orthorhombic CsMgH3
functional: r²SCAN
Cs 5p orbital occupancy per atom: 6.0
band center ε_5p − E_VBM of occupied Cs states: -7.86 eV
H 1s orbital occupancy per atom: 1.7
band center ε_1s − E_VBM of occupied H states: -1.69 eV

Sc2TiIn in Cmcm
functional: r²SCAN
magnetic moment: 0.00 μ_B/atom

Sc2MgInN in P4/mmm
functional: r²SCAN
DOS at EF: 0.096 per eV per atom

Y3RuAl3Ge2 in P-62m
functional: r²SCAN
Ge 4s orbital occupancy per atom: 1.3
EF-referenced center of mass of the occupied Ge 4s partial DOS: -8.91 eV
Ge 4p orbital occupancy per atom: 3.1
EF-referenced center of mass of the occupied Ge 4p partial DOS: -2.71 eV

spinel zinc iron oxide
functional: GW (G0W0@r2SCAN)
calculated band-gap energy: 2.38 eV
observed: band gap = 1.9 eV (approximate value)

MnIrPdAl in I-4m2
functional: r²SCAN
unscreened Drude plasma frequency ħω_p: 3.19 eV
lowest principal unscreened plasma frequency: 2.88 eV
lowest bulk plasmon energy: 17.34 eV
plasmonic quality factor −ε1/ε2 at 633 nm: 0.03
solar absorptance αs (opaque): 41 %
daylight transmittance of a 10 nm film: 18 %

LaGeTe3 in P21/c
functional: r2SCAN+rVV10
me* at 9° from the (100) plane normal: 0.36 m0
electron effective mass me* along the b direction: 0.78 m0
effective mass mn* for electrons 9° away from the c axis: 2.2 m0

Rb2LiGdBr6 in Fm-3m
functional: r2SCAN+rVV10
mean atomic volume: 32.4 Å³/atom